{"formula": "ordered Zn0.5Hg0.5Se", "sg": "P-4m2", "xc": "revPBE+D3", "mixing enthalpy with respect to F-43m ZnSe and F-43m HgSe [meV/atom]": 7.661}